First-principles data

[DFT-LDA] ZrNi₂Si₂ [I4/mmm, no. 139], Fe_{Ni}, 1 out of 10: electronic DOS in a window of about ±0.4 eV centered on the Fermi energy = 0.613 states/eV per atom
[r2SCAN meta-GGA] BaOsO3 [Pm-3m], Sb substituting for Os, 1 in 7: electronic DOS in a window of about ±0.4 eV centered on the Fermi energy = 0.269 states/eV per atom, spin polarization near EF = -20.62 %, net μ_spin per cell = 12.69 Bohr magnetons, highest spin magnetic moment among all atomic sites = 1.146 Bohr magnetons
[r2SCAN meta-GGA] Co5BSi2 [I4/mcm]: electronic DOS in a window of about ±0.4 eV centered on the Fermi energy = 0.533 states/eV per atom, spin polarization near EF = -50.02 %, highest spin magnetic moment among all atomic sites = 1.459 Bohr magnetons
[r2SCAN meta-GGA] Ti2Sn [P63/mmc], Sb substituting for Sn, 1 in 12 (remark: doubtful: the average over energy may be far from the value at the Fermi level itself, and can even change the other way): electronic DOS in a window of about ±0.4 eV centered on the Fermi energy = 0.849 states/eV per atom
[BLYP] LaRhNiAl₂ [Cmme, no. 67], Ir_{Rh}, 1 out of 6: electronic DOS in a window of about ±0.4 eV centered on the Fermi energy = 0.655 states/eV per atom
[DFT (PBEsol)] Zr3Ti3Sn2Si [P-62m]: electronic DOS in a window of about ±0.4 eV centered on the Fermi energy = 0.644 states/eV per atom, Voigt–Reuss–Hill shear modulus = 69.41 GPa, Young's modulus E in the Hill approximation = 175.7 GPa, C11 = 218.3 GPa, C12 = 74.74 GPa, C13 = 96.21 GPa
[DFT (PBEsol)] Ta₃TiMo₅ [Cm, no. 8]: electronic DOS in a window of about ±0.4 eV centered on the Fermi energy = 0.790 states/eV per atom, formation energy referenced to the Fmmm phases of Ti₄Mo₅ and Ta₄Mo₅ = -0.111 meV/atom
[BEEF-vdW] Fe₆Co₄PdNi [P2/m, no. 10], Nᵢ⁰, 24-atom simulation cell: electronic DOS in a window of about ±0.4 eV centered on the Fermi energy = 0.918 states/eV per atom, spin polarization near EF = -58.90 %, net μ_spin per cell = 46.04 Bohr magnetons, highest spin magnetic moment among all atomic sites = 2.773 Bohr magnetons
[SCAN+rVV10] TiNiCu₄Al₂ [Pmmm, no. 47], Ni_{Ti}⁰, 32-atom simulation cell: electronic DOS in a window of about ±0.4 eV centered on the Fermi energy = 0.507 states/eV per atom
[SOGGA] Cr₂RhN [P6̄m2, no. 187], V_{N}⁰, 36-atom simulation cell: electronic DOS in a window of about ±0.4 eV centered on the Fermi energy = 0.965 states/eV per atom
[DFT-LDA] La₃Cu₂Al₃ [P2₁/m, no. 11], Pb_{Al} (9-fold site), 1 out of 12: electronic DOS in a window of about ±0.4 eV centered on the Fermi energy = 0.795 states/eV per atom
[r2SCAN meta-GGA] CoRu3Cu3 [Imm2]: electronic DOS in a window of about ±0.4 eV centered on the Fermi energy = 0.771 states/eV per atom, spin polarization near EF = -16.65 %, highest spin magnetic moment among all atomic sites = 1.949 Bohr magnetons
[optB88-vdW] A15 Ta₃Au: electronic DOS in a window of about ±0.4 eV centered on the Fermi energy = 1.121 states/eV per atom
[DFT (PBEsol)] Hf₅Si₃ [P6₃/mcm, no. 193], Co_{Si}, 1 out of 12: electronic DOS in a window of about ±0.4 eV centered on the Fermi energy = 0.596 states/eV per atom
[r2SCAN meta-GGA] cubic perovskite BaMoO₃, As_{O}, 1 out of 24: electronic DOS in a window of about ±0.4 eV centered on the Fermi energy = 0.386 states/eV per atom
[r2SCAN meta-GGA] LaRuGeSi₂ [I4mm, no. 107]: electronic DOS in a window of about ±0.4 eV centered on the Fermi energy = 0.357 states/eV per atom